Compound, Symmetry, System, Functional, E_surf with the bulk solid and H2 molecules as reference states [J m-2]
SnSi2Ge3, "I-4m2, no. 119", "(100) surface plane, slab thickness 4.0 Å, H-passivated", MACE-MPA-0 (machine-learned potential), 0.165